Computed values

Compound; Space group; System; Theory; Remark; E_f [eV]
CuO (copper monoxide); P42/mmc; neutral O self-interstitial, 32-atom simulation cell, O-rich chemical potentials; PBE; -; 1.70
Ti5Si3 (pentatitanium trisilicide); P63/mcm; neutral Ti antisite on the Si site, 32-atom simulation cell, Si-rich chemical potentials; PET-OMat-S (machine-learned potential); -; 4.33
Mo-Al compound MoAl5; P6322; neutral vacant Mo site, 48-atom simulation cell, Mo-rich chemical potentials; PET-OMat-S (machine-learned potential); -; 3.09
MgO; F-43m; neutral O vacancy, 32-atom cell, O-rich; SevenNet-0 (machine-learned potential); -; 6.13
Ge3Sn2SiN8; R-3m; neutral N vacancy (next to 2 Ge, 1 Si and 1 Sn), 28-atom cell, from the pure elements; PBEsol+D3(BJ); doubtful: it includes the strain energy of another functional's geometry; 2.15
HfZrS4; P-3m1; neutral S vacancy (site 4 of 4), 36-atom cell, from the pure elements; LDA; doubtful: it includes the strain energy of another functional's geometry; 3.76
C (carbon); C2/m; neutral interstitial H, 36-atom simulation cell, with respect to the elemental phases; r2SCAN+rVV10; doubtful: it includes the strain energy of another functional's geometry; 2.83
GaAlP2; R3m; neutral Ga vacancy, 28-atom cell, from the pure elements; PET-OMat-S+D3(BJ) (machine-learned potential); -; 3.10